B2 TiRu in Pm-3m, Cd substituting for Ti, 1 in 16; PBEsol; substitutional energy 2.2 eV
β′-Mg9Si5; HSE06; formation enthalpy -0.1 eV per atom
Ti2MoCu in P4/mmm; HSE06; N(E) within ~0.2 eV of EF 0.756 states/eV per atom; average electron speed at the Fermi level 4.174 10⁵ m/s
Y-Ir-Ga compound YIrGa in Pnma, (001) surface, film 3.8 angstroms in thickness; r²SCAN (remark: doubtful); N(E) within ~0.2 eV of EF 0.486 states/eV per atom
Pd-Cu compound Pd5Cu3 in Cmmm, neutral palladium-site vacancy (V_Pd) (site 3 of 3), 32-atom supercell, Pd-rich conditions; MACE-MPA-0 (machine-learned potential); defect formation energy 1.3 eV
palladium gold phosphide Pd3AuP8 in R-3, neutral gold antisite on the palladium site (Au_Pd), 24-site supercell; r²SCAN; average outward movement of the atoms coordinating the defect site 0.052 Å; maximum change in position of a host atom 0.053 Å
Cs2TeI4 in I4/mmm; SevenNet-l3i5 (machine-learned potential); elastic stiffness constant C44 3.33 GPa; Poisson's ratio from the Hill-averaged bulk and shear moduli 0.274; longitudinal sound velocity vl (polycrystalline) 1.719 km/s; isotropic aggregate VS 0.960 km/s; Debye temperature (elastic) 83.38 K
Ca2TeF2 in Fmmm; PBEsol (remark: doubtful: it relaxed to a cell whose proportions differ from the given one's by over 8%); elastic stiffness constant C44 24.38 GPa; Poisson's ratio from the Hill-averaged bulk and shear moduli 0.276; longitudinal sound velocity vl (polycrystalline) 4.850 km/s; isotropic aggregate VS 2.697 km/s; Debye temperature (elastic) 334.8 K
Mg-Sc-Ir-Ga compound MgScIr2Ga2 in P-3m1, (11-20) surface, film 8.7 angstroms in thickness; HLE17; calculated Eg 0.0 eV
strontium magnesium indium germanide SrMg2InGe in I4mm, (100) surface, film 9.1 angstroms in thickness; r²SCAN (remark: doubtful); N(E) within ~0.2 eV of EF 0.354 states/eV per atom
Sc3SeS2 in Immm, (001) surface, film 22.2 angstroms in thickness; optB86b-vdW (remark: doubtful: it includes the strain energy of another functional's geometry); surface energy γ 1.4 J m⁻²
lutetium vanadium oxide LuVO4 in C2/c, iridium at the lutetium position (Ir_Lu), substituted fraction x = 1/4; PBEsol (remark: doubtful); calculated largest gap near EF 1.230 eV; vs expt.: undoped LuVO4 (I41/amd): band gap 3.8 eV (single crystal)